With vdW-DF, we obtain for orthorhombic ClH3Sn (Cmc21) an electron effective mass m* of 0.55 mₑ.